DFT results

- SrPd2AuSi2 (Cmmm): DFT-r2SCAN volume 18.3 Å3/atom
- CeMoN3 (#167): DFT-r2SCAN volume 12.1 Å3/atom
- Co2CrAl (#225): DFT-r2SCAN ΔE_f -0.20 eV per atom
- GdSc2Be3Si3 (P-6m2): DFT-r2SCAN volume 16.0 Å3/atom
- FeThTe (#62), no spin: r2SCAN+rVV10 D_calc 10.21 g/cm³, cohesive energy 5.05 eV per atom
- ErI3 (R-3): r2SCAN+rVV10 ΔE_f -1.60 eV per atom; vs observed: formation enthalpy = -146.5 kcal/mol (298 K)
- CsMnFeS3 (#20): r2SCAN+rVV10 volume 24.0 Å3/atom
- Sr4VSb3O14 (#26): r2SCAN+U D_calc 5.59 g/cm³, energy above the convex hull of competing phases 56 meV atom⁻¹
- GaTa4P4Te4 (#216): DFT-PBE D_calc 6.93 g/cm³, energy above the convex hull of competing phases 378 meV atom⁻¹, cohesive energy 4.80 eV per atom, electronic density of states at the Fermi level N(E_F) 0.40 per eV per atom
- Na2(N3)F (#12): DFT-r2SCAN ΔE_f -1.06 eV per atom
- Sr2GeP4 (#122), gap: G0W0, wavelength: 808, thickness: 500: r2SCAN with independent particles and G0W0's gap, where absorption reaches 1 per μm (remark: 0.46 eV above the gap) threshold energy hν for an absorption coefficient of 1 per micron 1.92 eV
- Ti2RuAl (#225): DFT-r2SCAN D_calc 6.14 g/cm³, cohesive energy 5.29 eV per atom, electronic density of states at the Fermi level N(E_F) 0.933 per eV per atom